According to DFT-PBEsol, a nanosheet of Sn₃Ge₂S₇Se₃ has a mixing enthalpy ΔH_mix with respect to Sn₅S₇Se₃ and Ge₅S₇Se₃ in the same 2D structure of 19.84 meV atom⁻¹.